Ga3AlNP3 in Pmm2
functional: r²SCAN+SOC
m_e*: 0.20 m0

K3RbAg2Bi2 in Pm
functional: TASK
m_e*: 0.50 m0